Calculated properties

Task: estimate the strained cells' stresses (r2SCAN) result for BaKSb (No. 216) (temperature: 900, bands: hse06, carriers: holes, doping: 19).
Answer: longitudinal modulus, as AMSET was given it 34 GPa

Q: What does DFT (r2SCAN) give for B5PS (No. 186)?
A: The formation energy is -0.30 eV per atom.

Task: estimate the DFT (r2SCAN) result for the (100) face of V4PbO12 (No. 60).
Answer: surface energy 0.24 J/m²

Q: What does DFT (r2SCAN) give for GaTmSi (No. 187)?
A: The density is 7.88 g/cm³, the energy above competing phases is 21 meV/atom and the states at Fermi level is 0.19 per eV per atom.